Calculated properties

* GaAs, Pt atom occupying a Ga lattice site, charge +1, spin 1, about Cs symmetry, nucleus: As with 1 Pt at 2.44 Å and 3 Ga at 2.47 to 2.48 Å, 2.44 Å from the atom with the most spin: HSE (remark: the ground state is unsure; sensitive to the k-mesh) arsenic-75 quadrupolar coupling constant C_Q 33.5 MHz, EFG asymmetry (V_xx − V_yy)/V_zz 0.38, site spin magnetisation (Voronoi-cell integration) 0.255 electrons, atomic s spin population ρ_s (PAW sphere) 0.011 electrons, site-projected net spin of p character (PAW sphere) 0.122 electrons, atomic d spin population ρ_d (PAW sphere) 0.002 electrons